DFT results

## InGaZnO4 (R3m) with Ce on 25% of the In sites (3.1×10²¹ cm⁻³), crystal with Ga and Zn in separate layers, periodic array of neutral dopants, at the undoped r2SCAN lattice, no spin-orbit coupling
TASK on r2SCAN geometries results
remark: not checked against measurements; dopant states pin the Fermi level, so the carrier count is an estimate
mean energy of the lowest majority-spin Ce f level in the conduction band (above the valence band edge): 3.53 eV
bottom of the lowest majority-spin Ce f level in the conduction band (above the valence band edge): 3.49 eV
top of the lowest majority-spin Ce f level in the conduction band (above the valence band edge): 3.58 eV
filling of the lowest majority-spin Ce f level in the conduction band: 81 %
share on Ce of the lowest majority-spin Ce f level in the conduction band: 97 %